Calculated properties

The (0001) facet of Cs3As [P63cm] was studied in r2SCAN+rVV10 (remark: may be polar), where its surface energy equals 0.30 J/m2.

Within DFT-r2SCAN, the (100) facet of ZnK2SiSe4 [I-42m] is found to have a surface energy of 0.26 J/m2.

Within DFT-r2SCAN, the (101) facet of Pt2NiFe [P4/mmm] is found to have a surface energy of 2.23 J/m2.

Within DFT-r2SCAN, the (103) facet of Ga2MgTe4 [I-4] is found to have a surface energy of 0.40 J/m2.